Calculated properties

rock-salt MgO:Al with 4 Al substituting for Mg and 2 Mg vacancies, 16 formula units, most stable configuration found, fully relaxed, C2/m symmetry, pseudocubic a ≤ b ≤ c
functional: DFT-LDA
remark: the same calculation in r2SCAN+rVV10 missed its lab check
soft-mode frequency along the a axis: 172 cm^-1
soft phonon frequency for polarization along b: 356 cm^-1
soft-mode frequency along the c axis: 262 cm^-1
Δε_soft/ε_ion along a: 0.35
fraction of the b-axis ionic permittivity due to the soft mode: 0.19
Δε_soft/ε_ion along c: 0.12

amorphous indium-zinc oxide (5:1 In:Zn), O atom (bonded to 4 In; 3.56 Å from the defect) at interstitial H (charge +1; as a hydroxyl; nearest metals Zn at 2.5 Å, In at 2.6 Å, In at 2.7 Å, In at 2.9 Å and In at 3.1 Å)
functional: r2SCAN meta-GGA
remark: such values missed their lab check; a learned potential made the glass
¹⁷O NMR quadrupolar coupling parameter C_Q: 1.95 MHz
electric field gradient asymmetry parameter: 0.86

w-AlN, Si-for-Al substitution adjacent to a Ti-for-Al substitution, charge +1, spin 1/2, about C1 symmetry, nucleus: Al with 4 N at 1.88 to 1.90 Å, 3.02 Å from the atom with the most spin
functional: DD-PBE0 on HSE06 geometries
remark: the sign means little, as η is near 1
aluminum-27 nuclear quadrupole coupling eQV_zz/h: 2.56 MHz

the aqueous cleavage of the Hf-N bond of Hf(OH)3-NH2 (a cluster model of the oxidised surface of a nitride of Hf) by HF2⁻, 3 further explicit waters, etchant at 1 mol/L, a path on which the metal first binds the new group
functional: ωB97M-V/SMD//B3LYP-D4
remark: this method missed its lab check; includes the metal's uptake of water; the metal may hold too few waters
electronic energy of the post-reaction complex with respect to the separated reactants: -255.9 kJ/mol

adsorbate-free α-quartz SiO₂(0001) terminated by siloxane bridges, etch step (*O)2SiF2 + HF(g) + HF(g) → (*O)SiF3 + *OH + HF(g) (HF breaking the Si-O back bond, with a second HF as the proton's relay; once the site has reacted with 2 HF), cell area 1.44 nm²
functional: r²SCAN+rVV10
remark: not checked against measurements
co-adsorption energy of the two reactant molecules (negative if bound): -0.85 eV
overall reaction energy (isolated reactants to isolated products): -0.41 eV
E(separated products) − E(separated reactants) at the best site found: -0.61 eV
relative energy of the adsorbed product state (separated reactants = 0): -0.79 eV

bare Cu2O(111), C atom (in C4H10AlO; bonded to 3 H and C) of reacted AlMe2(OiPr) (split into C4H10AlO (on Cu and O) and CH3 (on O)), coverage 0.81 per nm²
functional: PBEsol ΔSCF on r²SCAN+rVV10 geometries
remark: its lab check passed, but had no case like this; another termination may be more stable; the surface is metastable, as it has a lower form; includes a rearrangement of the slab; other products may be lower
C 1s BE (vs. E_vac of the adsorbate-free surface, one-point calibration to experiment): 290.09 eV

hydrogen-covered (100) face of Si₀.₅Ge₀.₅ (2×1 phase, one H bound to each dimer atom), band of the N-C stretch of CH3 bonded to N (mixed with the C-C stretch of CH3 bonded to C; 3 modes per cell) at the reacting site after the step Si-H* + Hf(NEtMe)4 → Si-Hf(NEtMe)3* + HNEtMe, 1.2 nm² surface cell
functional: GGA-PBEsol
remark: not checked against measurements; one random arrangement of the alloy; the product may have lower forms
IR intensity per cell with the field normal to the surface: 11 km/mol

reaction in which OH⁻, accompanied by N(CH₃)₄⁺, splits the Si–N bond of the silicon nitride model fragment Si(NH₂)(OH)₂-NHSiH₃ in an aqueous medium, reactants plus 3 explicit H2O, preformed etchant complex conc. 1 M, associative mechanism
functional: LC-ωPBE-D3(BJ)/SMD//B3LYP-D4
remark: this method missed its lab check; probably overstates the barrier, as another protonated group would leave first; ωB97M-V's Si-N barriers are far below those from measured etch rates
maximum Gibbs energy rise from the reactants or any minimum to a later transition state at 25 °C: 61.8 kJ/mol
log10 k (Eyring, per bond, k in s⁻¹, 25 °C, 1 M preassociated etchant): 2.0

zincblende InP, Be-for-In substitution adjacent to a Mg-for-In substitution, charge 0, atom: Mg with 3 P at 2.45 to 2.48 Å, part of the defect
functional: r2SCAN meta-GGA
ground-state Bader charge of Mg: 1.53 e

H-covered Ge(111) with one adatom bound to each topmost Ge, etch step (*Ge)GeCl3 → *GeCl + GeCl2(g) (GeCl2 leaving; once the site has reacted with 2 HCl), cell area 1.25 nm²
functional: r²SCAN+rVV10
remark: may include the relief of strain in an etched pit
ZPE correction to ΔE to the separated products: -0.04 eV

single Ge atom inserted into the a-Si:H network at 10 at.% H, cell average, taking the minimum-energy configuration from each cell
functional: DD-PBE0 on r²SCAN geometries
remark: not checked against measurements; a learned potential made the glass; charge or spin leaves the guest in some cells; an electronic state is unsure; a charge between them is left out, as it didn't stay on the guest
transition level (2+/0) above Ev: 0.32 eV

p(2×1)-O/Mo(110) (0.5 ML, threefold hollow), surface Mo atom (bonded to 2 O and 10 Mo, and to C of the adsorbate; 1.0 Å below the adsorbate-free surface's top heavy atom) beside reacted Hf(MeCp)2Me(OMe) (split into C13H17HfO (on Mo and O) and CH3 (on Mo)), surface concentration Γ = 0.55 nm⁻²
functional: r²SCAN ΔSCF on r²SCAN+rVV10 geometries
remark: its lab check passed, but had no case like this; other products may be lower
Mo 3d5/2 BE (vs. EF, one-point calibration to experiment): 228.38 eV
Mo 3d5/2 chemical shift referenced to the substrate's own Mo 3d5/2 line: 0.48 eV
Mo 3d5/2 BE shift from the substrate line (initial-state part only): 0.56 eV
Mo 3d5/2 final-state shift vs. the substrate line: -0.08 eV

zinc-blende GaAs (space group F-43m), O on As's site next to Si on Ga's site, in its lowest form at each charge
functional: DD-r²SCAN
lowest principal elastic dipole moment at charge 0 (positive sign: defect expands the lattice): -16.6 eV
P2 (q = 0), elastic dipole tensor eigenvalue with P1 ≤ P2 ≤ P3 (positive for expansion): -13.5 eV
elastic dipole tensor, max. principal value (q = 0, > 0 for expansion): 0.1 eV

silicon monovacancy near the interface of Si₄O₅N₂ with the (001) face of silicon, 2.1 Å into the Si from interface 1, Si coordination 4
functional: HISS
remark: one site in one model; shallow levels aren't counted; a nearby site is lower; a lower state of another sort isn't counted; a broken-symmetry spin state
charge state of lowest formation energy with EF at the silicon valence band edge: 1 e
stable charge state with the Fermi level at the conduction band minimum of Si: -1 e

interstitial In near the interface of amorphous HfO2 on amorphous In3GaZn2O8, 5.3 Å into the amorphous HfO2 from interface 1, bonded to 6 O at charge +3, bonded to 1 Hf + 4 O at charge +1
functional: HISS
remark: one site in one model; includes a wider rearrangement of the stack; the defect moves or rebonds away from this site; not converged with the cell's size; its depth differs with its charge; the same calculation in HSE06 missed its lab check
Fermi level above the amorphous In₃GaZn₂O₈ VBM at which charge states +3 and +1 have equal formation energy: 2.92 eV

amorphous multicomponent oxide with In, Ga and Zn cations in a mole ratio of 5:1:6, Ga atom (bonded to 4 O; 2.89 Å from the defect) at interstitial H (charge +1; as a hydroxyl; nearest metals In at 2.6 Å, Zn at 2.7 Å, In at 2.8 Å, In at 2.8 Å and Ga at 2.9 Å)
functional: HSE06 on r²SCAN geometries
remark: such values missed their lab check; a learned potential made the glass; the sign means little, as η is near 1
⁷¹Ga C_Q: 11.7 MHz